Calculated properties

At the TASK level, a (001)-oriented slab of ScSe2 (ca. 10 Å thick, outermost selenium exchanged for tellurium) shows a conduction band minimum below the vacuum level of 3.37 eV. At the HSE06@PBE level, the (0 0 1) surface of cubic RuSe2 (9.0 Å thin film) shows a conduction band minimum below the vacuum level of 4.10 eV. At the DFT-PBEsol level, the (1 0 0) surface of InGaNSb (No. 31) (7.6 Å thin film) shows a conduction band minimum below the vacuum level of 4.07 eV. At the hybrid DFT (HSE06) level, the (100) surface of Mg2AgGaS4 (I-42m) (11.4 Å film) shows a conduction band minimum below the vacuum level of 4.42 eV. At the r2SCAN+rVV10 level, the (100) surface of NiSi2P3 (Imm2) (7.0 Å film) shows a conduction band minimum below the vacuum level of 5.42 eV. According to DFT-PBEsol, the (11-20) surface of Cd2In2O5 (R3m) (7.1 Å film) has a conduction band minimum below the vacuum level of 5.19 eV. At the hybrid DFT (HSE06) level, the (1 0 0) surface of MgAg2GeTe4 (No. 121) (9.5 Å thin film) shows a conduction band minimum below the vacuum level of 4.77 eV. According to DFT (r2SCAN), the (0 1 0) surface of La2NiTiO6 (No. 14) (8.3 Å thin film) has a conduction band minimum below the vacuum level of 3.51 eV. According to r2SCAN+D3(BJ), the (010) surface of Ca5As4P4 (C2/m) (12.1 Å film) has a conduction band minimum below the vacuum level of 2.31 eV. At the DFT-PBEsol level, the (1 1 0) surface of ordered Ba0.25Sr0.75S (No. 123) (9.1 Å thin film) shows a conduction band minimum below the vacuum level of 2.14 eV. According to hybrid DFT (HSE06), the (010) surface of SnGe5 (P21/m) (6.2 Å film, hydrogen-capped) has a conduction band minimum below the vacuum level of 3.14 eV. At the HISS level, the (101) surface of Cu2CoBr4 (I-42m) (9.9 Å film) shows a conduction band minimum below the vacuum level of 3.44 eV. According to DFT (LDA), the (0 0 1) surface of scheelite-type CaMoO4 (5.7 Å thin film) has a conduction band minimum below the vacuum level of 4.09 eV. At the DFT (LDA) level, an ultrathin sheet of PoSbBr (No. 156) (1 monolayer) (remark: doubtful) shows a conduction band minimum below the vacuum level of 5.44 eV. At the DFT (r2SCAN) level, the (11-20) surface of CaTlSbCl6 (No. 149) (10.5 Å thin film) shows a conduction band minimum below the vacuum level of 3.60 eV. According to r2SCAN+rVV10, an ultrathin sheet of ordered WSe0.5Te1.5 (No. 11) (2 layers thick) has a conduction band minimum below the vacuum level of 3.61 eV.